(100) perovskite NaCoF$_{3}$ surface, 5.6 Å slab by r2SCAN+rVV10 (remark: not the ground state) -> electron affinity (EA) 3.44 eV
RuCo$_{2}$Ni$_{3}$Al$_{6}$ (Pmm2), neutral Ni-site vacancy (V$_\text{Ni}$) (next to 8 Al, 2 Co, 3 Ni and 1 Ru), periodic cell with 24 atoms by PBEsol -> avg. 1NN radial relaxation around the defect (+ outward, − inward) -0.015 angstrom, displacement d$_{max}$ of the most displaced host atom 0.112 angstrom
YLuO$_{3}$ (R3c), neutral Y on the Lu site (Y$_\text{Lu}$), periodic cell with 30 atoms by HSE06 -> avg. 1NN radial relaxation around the defect (+ outward, − inward) 0.026 angstrom, displacement d$_{max}$ of the most displaced host atom 0.037 angstrom
Pd2InSb (P21/c) by HSE06 -> average DOS within approximately ±0.4 eV of the Fermi level 0.232 states/eV per atom